According to LDA, rutile TiO2 with 2 Y for Ti and 2 F for O in 8 formula units (lowest arrangement found, stress-free, space group P1, the ideal rutile cell's axes a ≤ b, single domain at 0 K and fixed strain) (remark: the same calculation in r2SCAN+rVV10 missed its lab check; the rutile cell is partly reconstructed; undoped rutile TiO2 comes out much too soft) has an average static dielectric constant of 33.0, a static relative permittivity along the a axis of 23.1, a static εr along b of 23.9 and a static permittivity parallel to the c axis of 52.0.
At the r2SCAN level, polar orthorhombic (Pca21) ZrO2 with La on 6.25% of the cation sites and Nb on 6.25% of the cation sites (stress-free, one quasi-random Zr28La2Nb2O64 cell) shows a mean strain-clamped static permittivity, electronic plus ionic of 28.8, a static dielectric tensor component ε11 at fixed strain, with 1 along the long axis a of 23.5, a clamped static relative permittivity along b of 31.4 and a static dielectric constant along the polar c axis at fixed strain of 31.6.